First-principles data

dissociation of adsorbed CH2CHCHCH into adsorbed CH2CHCCH and H on Rh(100) / rev-vdW-DF2 (remark: this method missed its lab check) / activation barrier from the adsorbed reactant 0.28 eV
reaction MoO2(acac)2* → MoO2(acac)* + acac* on Mo(110) precovered with 1.7 acac per nm², 1.75 nm² cell, acac: acetylacetonate / rev-vdW-DF2 (remark: this method missed its lab check on clean surfaces' barriers; the layer rearranges into a higher form than its reference, and a lower one may exist; the search may have missed a lower arrangement of the layer) / activation barrier from the adsorbed reactant 1.08 eV / energy of the transition state relative to the gas-phase reactant -4.36 eV / energy of the transition state less that on the clean surface, both relative to the gas 1.60 eV
the reaction HI* → H* + I* on Ru(0001) precovered with 6.9 CH3 per nm², 1.02 nm² cell / optB88-vdW//rev-vdW-DF2 (remark: the same calculation in rev-vdW-DF2 missed its lab check on clean surfaces' barriers; the saddle has no imaginary mode on a rigid slab; the saddle is mainly another motion than the bond's breaking) / activation barrier from the adsorbed reactant 0.16 eV / reverse activation barrier from the separately adsorbed products 2.27 eV
reaction Ir(hfac)(CO)2* → Ir(hfac)(CO)* + CO* on Ir(111) precovered with 6.2 CH3 per nm², 1.61 nm² cell, hfac: hexafluoroacetylacetonate / optB88-vdW//rev-vdW-DF2 (remark: the same calculation in rev-vdW-DF2 missed its lab check on clean surfaces' barriers) / activation barrier from the adsorbed reactant 0.28 eV / energy of the transition state relative to the gas-phase reactant -1.52 eV / energy of the transition state less that on the clean surface, both relative to the gas 1.02 eV
reaction Mo((CH3)3CN)2(N(CH3)2)2* → Mo(CH3C(CH2)(CH3)N)((CH3)3CN)(N(CH3)2)2* + H* on Si-terminated tetragonal MoSi2(112) precovered with 2.4 N(CH3)2 per nm², 1.65 nm² of surface per periodic cell / optB88-vdW//rev-vdW-DF2 (remark: the same calculation in rev-vdW-DF2 missed its lab check on clean surfaces' barriers; the layer rearranges into a higher form than its reference, and a lower one may exist) / activation barrier from the adsorbed reactant 1.88 eV / energy of the transition state relative to the gas-phase reactant -0.58 eV